First-principles data

At the rev-vdW-DF2 level, O adsorbed on Si-terminated CoSi$_2$(111) (2.0 × 10¹⁴ O atoms/cm², lowest-energy position) shows a perpendicular height of oxygen measured from the outermost atoms of the clean surface of 1.13 angstrom, a d$_{min}$(O–Si) of 1.63 angstrom, a d$_{min}$(O–Co) of 1.96 angstrom and a Bader charge on O of -1.29 e. At the dielectric-dependent r2SCAN hybrid on r2SCAN geometries level, the Frank partial of vacancy type in BAs [F-43m] (Burgers vector 1/3⟨111⟩, line along ⟨110⟩, fault plane (111), core structure: 5/7 ring, with every atom fourfold, dipole array with cores 14 Å apart) (remark: not checked against measurements; the cell has little or no gap, so it may not be converged; an electronic state is unsure) shows a total energy per unit length of dislocation line, E$_{core}$ + E$_{el}$ + E$_{SF}$, As/B core average of 2.062 eV/Å. At the r2SCAN molecular dynamics level, a recoiling Al atom in Al2O3 (corundum structure, bonded to 6 O, 190-atom cell at 0 K, kicked about 3° off [11-20], 29° from pointing at a bonded neighbour, on a line that passes 0.2 Å from the Al atom 4.8 Å ahead) (remark: this method missed its lab check in oxides; from the kinematics of one head-on collision with a free atom) shows a threshold H ion energy for any lasting displacement damage of 295 eV, a threshold He ion energy for any lasting displacement damage of 91.1 eV, a threshold B ion energy for any lasting displacement damage of 50.2 eV, a threshold F ion energy for any lasting displacement damage of 42.3 eV, a threshold Ar ion energy for any lasting displacement damage of 42.6 eV and a threshold As ion energy for any lasting displacement damage of 52.7 eV. According to r²SCAN, a Ga atom (bonded to 4 O; 3.52 Å from the defect) at interstitial H (charge -1; as H on metal; nearest metals In at 1.7 Å, Ga at 2.8 Å, Ga at 3.5 Å and Zn at 3.7 Å) in amorphous InGaZnO4 of low density (4.75 g/cm³) (remark: such values missed their lab check; a learned potential made the glass; usually not the lowest form at this charge) has a ⁷¹Ga quadrupole coupling constant (C_Q) of -21.1 MHz and a quadrupole asymmetry parameter η of 0.58. According to r²SCAN, wurtzite AlN doped with 33.3% In on the cation sites ((0001) film, in-plane biaxial strain +1%, a single quasi-random Al$_{32}$In$_{16}$N$_{48}$ configuration, best (lowest) unconstrained path found for reversing P in 48 f.u.) (remark: not checked against measurements) has an energy barrier for polarization reversal of 83.4 meV per formula unit. According to PBEsol (partly with r2SCAN force constants) + T-matrix and Boltzmann transport, lead substituting for indium in zincblende InP (1×10²⁰ cm⁻³ of defects in the +1 charge state, neglecting phonon-carrier scattering) (remark: the same calculation in r2SCAN missed its lab check on dopants that give free carriers; the defect's scattering is probably a little low) has a reduction in lattice thermal conductivity at 300 K of 52 % and an excess thermal resistivity at 300 K of 21 m K/kW. At the B2GP-PLYP-D3(BJ)//ωB97X-D3(BJ) level, the gas-phase dissociative ionization e⁻ + InMe2(SiMe3) → InMe2 + SiMe3⁺ + 2 e⁻ (remark: not checked against measurements) shows a thermochemical threshold at 0 K of 8.82 eV. According to r2SCAN+rVV10, calcium-doped HfO$_2$, antipolar orthorhombic phase (Pbca), 3.12% of cation sites doped, 1.56% of oxygen sites vacant as compensation (film constrained in plane to the (111) net of the polar phase, biaxially strained by 0%, own lowest-energy orientation, alloy modeled by one Hf$_{31}$CaO$_{63}$ SQS) has a cell volume normalised by the number of cation sites of 33.20 Å^3 and a mean in-plane stress (tensile positive) of 1.2 GPa.